First-principles data

AlCl₂ on Mo(110)
functional: optB88-vdW//rev-vdW-DF2
remark: the same calculation in rev-vdW-DF2 missed its lab check; some starts fell apart, so it may be short-lived
E_f [reference phases: Al(s), HCl(g), H₂(g)]: -3.98 eV

CH3CHC adsorbed on Ru(0001)
functional: rev-vdW-DF2
remark: this method missed its lab check
E_form using CH₄ gas and H₂ gas as references: 1.75 eV